{"compound": "Sc2GaN", "space_group": "R-3m", "method": "r2SCAN meta-GGA", "phonon energy below which half of the resistivity at 77 K lies [meV]": 7.6}
{"compound": "TiW3", "space_group": "P4/mmm", "method": "PBEsol + SOC", "phonon energy below which half of the resistivity at 77 K lies [meV]": 18}
{"compound": "BaZnIn2Sn", "space_group": "I4mm", "method": "PBEsol + SOC", "phonon energy below which half of the resistivity at 77 K lies [meV]": 7.4}
{"compound": "Hf4Al3", "space_group": "P6/mmm", "method": "PBEsol + SOC", "phonon energy below which half of the resistivity at 77 K lies [meV]": 13}
{"compound": "ScRuGa3", "space_group": "Pm-3m", "method": "r2SCAN meta-GGA", "phonon energy below which half of the resistivity at 77 K lies [meV]": 12}
{"compound": "AlB2-type U2Ti", "method": "PBEsol + SOC", "phonon energy below which half of the resistivity at 77 K lies [meV]": 7.1}
{"compound": "CaScPt2", "space_group": "P4/mmm", "method": "PBEsol + SOC", "phonon energy below which half of the resistivity at 77 K lies [meV]": 7.4}
{"compound": "BaPtGe", "space_group": "P213", "method": "r2SCAN meta-GGA", "phonon energy below which half of the resistivity at 77 K lies [meV]": 9.7}
{"compound": "La6As2P3Se", "space_group": "C2/m", "method": "r2SCAN meta-GGA", "phonon energy below which half of the resistivity at 77 K lies [meV]": 16}
{"compound": "Ti15Si9C", "space_group": "P63mc", "method": "DFT (PBEsol)", "phonon energy below which half of the resistivity at 77 K lies [meV]": 17}
{"compound": "MAX-phase Zr2InN", "method": "r2SCAN meta-GGA", "phonon energy below which half of the resistivity at 77 K lies [meV]": 15}
{"compound": "Ti4GaC3", "space_group": "P63/mmc", "method": "r2SCAN meta-GGA", "phonon energy below which half of the resistivity at 77 K lies [meV]": 12}
{"compound": "Ag3SnTe4", "space_group": "I-42m", "method": "PBEsol + SOC", "phonon energy below which half of the resistivity at 77 K lies [meV]": 4.2}
{"compound": "NbFeP", "space_group": "Pnma", "method": "r2SCAN meta-GGA", "phonon energy below which half of the resistivity at 77 K lies [meV]": 20}
{"compound": "B2 IrAl", "method": "PBEsol + SOC", "phonon energy below which half of the resistivity at 77 K lies [meV]": 14}
{"compound": "HfTaN", "space_group": "P4/nmm", "method": "PBEsol + SOC", "phonon energy below which half of the resistivity at 77 K lies [meV]": 14}
{"compound": "Pd3Te2", "space_group": "Cmcm", "method": "PBEsol + SOC", "phonon energy below which half of the resistivity at 77 K lies [meV]": 8.4}
{"compound": "MgNiGa2", "space_group": "Cmcm", "method": "r2SCAN meta-GGA", "phonon energy below which half of the resistivity at 77 K lies [meV]": 14}
{"compound": "Y5GaSe4", "space_group": "I4/m", "method": "r2SCAN meta-GGA", "phonon energy below which half of the resistivity at 77 K lies [meV]": 15}
{"compound": "Ba2TaO4", "space_group": "I4/mmm", "method": "PBEsol + SOC", "phonon energy below which half of the resistivity at 77 K lies [meV]": 13}
{"compound": "Zr7P4", "space_group": "C2/m", "method": "DFT (PBEsol)", "phonon energy below which half of the resistivity at 77 K lies [meV]": 16}
{"compound": "TiAl3-type TaGa3", "method": "r2SCAN meta-GGA", "phonon energy below which half of the resistivity at 77 K lies [meV]": 13}
{"compound": "A15 V3Sb", "space_group": "Pm-3n", "method": "r2SCAN meta-GGA", "phonon energy below which half of the resistivity at 77 K lies [meV]": 24}
{"compound": "ScNi4Sn", "space_group": "F-43m", "method": "PBEsol + SOC", "phonon energy below which half of the resistivity at 77 K lies [meV]": 9.9}